r²SCAN+D3(BJ) gives BiSb5Te9 (Cm) an electron effective mass of 0.12 m_e.